First-principles data

α-quartz SiO2 (P3221) by r2SCANh → computed energy gap 7.4 eV; vs experiment: band gap 9.0 eV (quartz, approximate)